compound  system  method  remark  result
otherwise H-covered Si(001)-2×1 with rebonded SB steps  reaction Si2H6(g) → SiH3* + SiH3* (dissociative adsorption) at the two atoms of the upper terrace's last dimer (bare Si and bare Si), 4.73 nm² cell  transition-state theory on HSE06-D3(BJ)//r²SCAN+rVV10 with a CCSD(T) cluster correction  r2SCAN+rVV10 missed its lab check on barriers  log10 of the rate of crossing the barrier in s⁻¹ (from the gas at 1 Torr, per free site, 400 °C) -1.9; log10 of the rate of crossing the barrier in s⁻¹ (from the gas at 1 Torr, per free site, 600 °C) -1.0; log10 of the rate of crossing the barrier in s⁻¹ (from the gas at 1 Torr, per free site, 800 °C) -0.5; log10 of the rate of crossing the barrier in s⁻¹ (from the gas at 1 Torr, per free site, 1000 °C) 0.0; log10 of the rate constant of crossing the barrier in s⁻¹ (from the adsorbed state, 400 °C) 7.7
α-cristobalite SiO2(101) with 4.9 single Si-OH groups per nm²  reaction Hf-O-H* + GaMe3 → Hf-O-GaMe2* + CH4 (next cycle's ligand exchange; following O-H* + HfCl4 → O-HfCl3* + HCl and then O-HfCl3* + H2O → O-HfCl2(OH)* + HCl and then O-HfCl2(OH)* + H2O → O-HfCl(OH)2* + HCl and then O-HfCl(OH)2* + H2O → O-Hf(OH)3* + HCl; the grafted Hf is bonded to one O and one OH of the surface), 1.63 nm² cell  transition-state theory on r²SCAN+rVV10  this method missed its lab check on barriers  log10 of the rate of crossing the barrier in s⁻¹ (from the gas at 1 Torr, per free site, 100 °C) 1.6; log10 of the rate of crossing the barrier in s⁻¹ (from the gas at 1 Torr, per free site, 200 °C) 1.1; log10 of the rate of crossing the barrier in s⁻¹ (from the gas at 1 Torr, per free site, 300 °C) 0.8; log10 of the rate of crossing the barrier in s⁻¹ (from the gas at 1 Torr, per free site, 400 °C) 0.6; log10 of the rate constant of crossing the barrier in s⁻¹ (from the adsorbed state, 100 °C) 3.2; log10 of the rate constant of crossing the barrier in s⁻¹ (from the adsorbed state, 200 °C) 5.0